According to r²SCAN on HSE06 geometries, a manganese dopant on an yttrium site in cubic yttrium(III) oxide (charge +1, spin 3/2, on the Y site with 6 O at a mean 2.28 Å, about S6 symmetry, nucleus: Y with 6 O at 2.24 to 2.37 Å, 3.44 Å from the atom with the most spin, mean of 6 alike) (remark: hardly checked against measurements for such a metal; the isotropic part lacks core polarization) has an isotropic HFCC of ⁸⁹Y of -2.25 MHz and an A$_{dip}$(⁸⁹Y) (A∥ = A$_{iso}$ + 2A_dip) of -0.26 MHz. At the r²SCAN on HSE06 geometries level, the Y$_\text{Hf}$–P$_\text{Si}$ center in zircon-type hafnium(IV) silicate (charge +1, spin 1/2, about Cs symmetry, nucleus: Y with 8 O at 2.19 to 2.48 Å, part of the defect, 2.48 Å from the atom with the most spin) (remark: the isotropic part lacks core polarization) shows an isotropic HFCC of ⁸⁹Y of 2.15 MHz and an A$_{dip}$(⁸⁹Y) (A∥ = A$_{iso}$ + 2A_dip) of 0.07 MHz.